DFT results

Zr3Hf2N4 (P-3m1) by hybrid DFT (HSE06) => density of electronic states g(E) within roughly 0.2 eV on either side of the Fermi level 0.334 states/eV per atom
Pt2Co5Rh (I4/mmm), v_Pt⁰, 32-atom cell, chemical potentials of the pure elements by GAM (remark: doubtful: it includes the strain energy of another functional's geometry) => ΔE_f 2.6 eV
manganese aluminum (1 1 0) surface (Pm-3m), 18.5 Å thick layer by HSE12s (remark: doubtful: it includes the strain energy of another functional's geometry) => γ_surf 0.7 J m-2
TlHgKTe (F-43m) by PET-MAD-S 1.6 (machine-learned potential) (remark: without LO-TO splitting) => highest Γ-point phonon frequency 110 1/cm
Pd3Pt3Ti2 (P63/mmc), v_Pt⁰, 48-atom cell, chemical potentials of the pure elements by BEEF-vdW (remark: doubtful: it includes the strain energy of another functional's geometry) => ΔE_f 2.1 eV
sphalerite zinc telluride, Pt_Zn, 1 out of 16 by hybrid DFT (HSE06) (remark: doubtful) => M_tot per cell 0.250 Bohr magnetons, largest local spin magnetic moment μ_spin 0.085 Bohr magnetons
Ga2Zn3Ag2 (0 0 1) surface (C2/m), 13.0 Å thick layer by DFT (PBEsol) => γ_surf 0.8 J m-2
InAu2Sr (P63/mmc) by DFT (r2SCAN) => density of electronic states g(E) within roughly 0.4 eV on either side of the Fermi level 0.441 states/eV per atom
BaCa2Zn2Ga2 (R-3m) by DFT (r2SCAN) => density of electronic states g(E) within roughly 0.2 eV on either side of the Fermi level 0.395 states/eV per atom
La2C2O (C2/c) by DFT (PBEsol) => density of electronic states g(E) within roughly 0.2 eV on either side of the Fermi level 0.381 states/eV per atom, G_H 28.05 GPa, Hill-averaged Young's modulus 74.88 GPa, polycrystalline Poisson's ratio ν (Hill average) 0.335, isotropic aggregate V_P 4.447 km/s, aggregate shear-wave velocity V_S 2.216 km/s
LaZrNi2Ge2 (P-3m1), (11-20) surface, 4.2 Å film by DFT (r2SCAN) => γ_surf 1.6 J m-2
InMgCa (P31m), Ar_i⁰, simulation box of 27 atoms by hybrid DFT (HSE06) => density of electronic states g(E) within roughly 0.4 eV on either side of the Fermi level 0.400 states/eV per atom